Calculated properties

the gas-phase reaction Hf(CH3O)(MeCp)2(CH3) + Si(OH)(NH2)3 → Hf(OSi(NH2)3)(CH3O)(MeCp)(CH3) + MeCpH, second reactant: a molecular model of a silanol on nitride; surface modeled: silicon nitride; MeCpH: 1-methylcyclopentadiene by PW6B95-D3(BJ)//ωB97X-D3(BJ) (remark: not checked against measurements) → 298 K activation enthalpy for the singlet channel measured from the separated-reactant asymptote 51.8 kJ/mol
[TiOCl4]²⁻ anion in water, square pyramidal, singlet by ωB97M-V/SMD//B3LYP-D4 with no outer waters → IAO net charge q(Ti) 1.09 e, mean IAO partial charge on the Cl ligands -0.60 e, IAO charge on the oxo ligand -0.67 e
an isolated pair of neutral Y and Nb atoms, lowest electronic state found, relative to the separate atoms by scalar-relativistic LDA (remark: not checked against measurements; the basis may hold a barely bound electron too tightly) → potential energy of interaction with the atoms 0.35 Å apart 6569.9 eV
low-density amorphous InGaZnO4 (5.24 g/cm³), O atom (bonded to 1 In, 1 Ga and 1 Zn; 3.82 Å from the defect) at interstitial H (charge +1; as a hydroxyl; nearest metals Zn at 2.4 Å, In at 2.5 Å, In at 2.7 Å, In at 2.7 Å and Zn at 3.6 Å) by HSE06 on r²SCAN geometries (remark: such values missed their lab check; a learned potential made the glass) → ¹⁷O quadrupole coupling constant (C_Q) 4.40 MHz
reaction Rh(cyclo[CCHCHCHCH])(C2H4)2* → Rh(C2H4)2* + cyclo[CCHCHCHCH]* on Si-terminated MnP-type RhSi(011) (axes b < a < c) by rev-vdW-DF2 (remark: this method missed its lab check; the saddle has no imaginary mode on a rigid slab; the barrier may be too low, as DFT didn't follow the whole path) → E_TS − E_IS, with the adsorbed reactant as initial state 1.01 eV
gaseous ReH, name: rhenium monohydride by PBE0-D3(BJ)//ωB97X-D3(BJ) (remark: not checked against measurements) → VIE 7.27 eV, adiabatic IP 7.27 eV, EA_v 0.72 eV, EA_adiab 0.80 eV
hexagonal MoP in P-6m2, vacancy-mediated copper diffusion, on the Mo sublattice, in a pair with one Mo vacancy by RPBE on r²SCAN geometries (remark: the same calculation in r2SCAN missed its lab check; a structure wasn't relaxed in its final electronic state; a saddle isn't fully relaxed) → Q at fixed vacancy concentration 3.56 eV
gas-phase reaction Al(dmap)Cl2 → Al(CH3NCH2CH(CH3)O)Cl2 + CH3, dmap: 1-dimethylamino-2-propoxide by RPBE//PBE0-D3(BJ) (remark: not checked against measurements) → ΔH_r(T = 298 K) 252.4 kJ/mol